Simulation summary

DFT-LDA predicts that a (100) film of KMnF3 (about 9 Å thick) (remark: not the ground state) has an electron affinity of 2.77 eV.

r²SCAN+D3(BJ) gives a sheet of Sb2Te3 (space group P-3m1) (3 layers) an electron affinity of 4.21 eV.

BEEF-vdW predicts that a (11-20)-oriented surface of Al1 As3 Ga4 N2 (space group R3m, no. 160) (7.3 Å slab) has an electron affinity of 4.17 eV.

DFT (PBEsol) gives a (11-20)-oriented surface of Ca1 Ge1 Zn1 (space group P63/mmc, no. 194) (4.2 Å slab) an electron affinity of 2.69 eV.

DFT-LDA gives a freestanding sheet of Hf1 Se4 Te1 (space group P2/m, no. 10) (3-layer) an electron affinity of 4.94 eV.

r2SCAN meta-GGA gives a freestanding sheet of S1 Se2 Te1 Zr2 (space group Cm, no. 8) (2-layer) (remark: doubtful) an electron affinity of 5.15 eV.

vdW-DF3-opt2 predicts that a (110)-oriented surface of Cu1 Hf1 S3 Tl1 (space group Cmcm, no. 63) (3.5 Å slab) has an electron affinity of 4.65 eV.

r2SCAN meta-GGA predicts that the (001) surface of InCdBr3 (space group Pnma) (15.1 Å film) has an electron affinity of 3.43 eV.

HISS predicts that the (010) surface of BaPdO3 (space group C2/m) (5.6 Å film) has an electron affinity of 2.46 eV.

DFT (PBEsol) predicts that a (110)-oriented surface of Al2 Ga2 In1 N5 (space group I4mm, no. 107) (8.6 Å slab) has an electron affinity of 3.66 eV.

SOGGA predicts that a (10-10)-oriented surface of As1 Ga6 P5 (space group P31m, no. 157) (11.6 Å slab) has an electron affinity of 3.89 eV.

HSE06 hybrid DFT gives a (010)-oriented surface of Cs2 Sn1 Te4 Zn2 (space group C2/m, no. 12) (9.0 Å slab) an electron affinity of 2.55 eV.